{"formula": "Ba₂BiAlSe₅", "sg": "Cmc2₁", "xc": "r²SCAN+rVV10 and r²SCAN", "C44 [GPa]": 15.6, "C55 [GPa]": 35.9, "C66 [GPa]": 24.7}
{"formula": "Heusler AgAuZn₂", "xc": "PBEsol+SOC", "ħω_p [eV]": 9.0, "RMS Fermi speed [×10⁶ m/s]": 1.39, "sum of the spin-up and spin-down DOS at the Fermi energy [per eV per atom]": 0.24, "dimensionless electron–phonon coupling (EPC) strength λ": 0.45, "transport electron-phonon coupling constant": 0.50, "λ_tr-weighted median phonon energy [meV]": 6.9}
{"formula": "GeB₄O₇", "sg": "Pmn2₁", "xc": "r2SCAN", "most intense Raman peak [1/cm]": 202, "percentage contribution of the strongest mode to the total integrated Raman intensity": 25, "scattering efficiency of the strongest Raman-active phonon [×10⁻⁹ per cm per sr]": 66, "combined scattering efficiency of all Raman-active modes [×10⁻⁹ per cm per sr]": 260, "mean optical dielectric constant": 3.52}
{"formula": "trirutile-type lithium hexafluorotitanate", "case": "hole-type charge carriers", "xc": "r²SCAN+SOC", "S at carrier concentration 1e+18 cm⁻³ and T = 900 K [μV K⁻¹]": 814, "S at carrier concentration 1e+19 cm⁻³ and T = 900 K [μV K⁻¹]": 616, "S at carrier concentration 1e+20 cm⁻³ and T = 900 K [μV K⁻¹]": 418, "S at carrier concentration 1e+21 cm⁻³ and T = 900 K [μV K⁻¹]": 227}
{"formula": "beta-lithium orthophosphate", "xc": "r2SCAN", "maximum polar-mode LO frequency ω_LO [1/cm]": 1138}
{"formula": "La₂TiVS₆", "sg": "P2₁/c", "xc": "r²SCAN and PBEsol+U", "wavenumber ν̃ of the most intense IR line [1/cm]": 176, "intensity of the strongest IR band [km/mol]": 1320, "total infrared intensity [km/mol]": 10254, "maximum polar-mode LO frequency ω_LO [1/cm]": 372}
{"formula": "chromous iodide (CrI₂)", "sg": "C2/m", "xc": "r²SCAN+U+rVV10", "nearest-neighbour bond length d(Cr–I) [Å]": 2.76}
{"formula": "CaPtTeO₆", "sg": "P312", "xc": "HSE06", "high-frequency dielectric constant ε_∞": 3.97, "n": 1.99, "birefringence": 0.374, "normal-incidence reflectivity from ε_∞": 0.110, "optical polarizability [Å³ per formula unit]": 14.0}
{"formula": "Mg₅Ni₃O₈", "sg": "R-3m", "xc": "r²SCAN+U", "magnesium phonon band centre [1/cm]": 349, "nickel phonon band centre [1/cm]": 230, "oxygen phonon band centre [1/cm]": 443}
{"formula": "scandium oxide chloride (ScOCl)", "sg": "Pmmn", "case": "absolute temperature 300 K", "xc": "r²SCAN+rVV10", "phonon frequency below which 50% of the heat is carried for a grain size of 100 nm [1/cm]": 143, "phonon frequency below which 90% of the heat is carried for a grain size of 100 nm [1/cm]": 418}
{"formula": "Cu₂HgSnSe₄", "sg": "Pmn2₁", "case": "absolute temperature 300 K", "xc": "r²SCAN+rVV10", "phonon thermal conductivity in the a direction inside one 100 nm grain [W m⁻¹ K⁻¹]": 1.2, "b-axis κ_ph within one 100 nm crystallite [W m⁻¹ K⁻¹]": 0.80, "lattice thermal conductivity along the c axis within a single 100 nm grain [W m⁻¹ K⁻¹]": 1.0}
{"formula": "double perovskite Ca₂CoTeO₆", "case": "absolute temperature 300 K", "xc": "r²SCAN+U", "median free path of the heat carriers [nm]": 24, "median speed of heat-carrying phonons [km s⁻¹]": 3.4, "median relaxation time τ of the heat carriers [ps]": 6.4}